HSE predicts that ordered Hf0.5Zr2.5As4 (space group I-4) has a calculated band gap of 0.00 eV.